| Crystal | Space group | Method | Transverse speed of sound in a polycrystal [km/s] | Elastic Debye temperature [K] |
|---|---|---|---|---|
| Li2AcInSe3S | Cm, no. 8 | DFT-PBEsol | 2.098 | 243.0 |